- SiH2Me2 adsorbed on bare Cu(111), coverage 1.14 per nm², intact: rev-vdW-DF2 shortest H_ads–Cu_surf bond distance 1.63 Å